First-principles data

We ran r2SCAN+rVV10 on a surface Ru atom (bonded to 9 Ru, and to Si of the adsorbate; 1.2 Å below the adsorbate-free surface's top heavy atom) beside reacted Si(nPr)Cl3 (split into C3H7ClSi (on O and Ru) and 2 × Cl (on Ru)) on Ru(0001)-(2×2) with 0.25 ML of O in hcp sites (at a coverage of 0.99/nm²) (remark: other products may be lower) and found that its minimum Ru–Ru bond length is 2.55 Å, its longest Ru–Ru bond length is 2.80 Å and its surface–adsorbate Ru–Si bond length is 2.35 Å.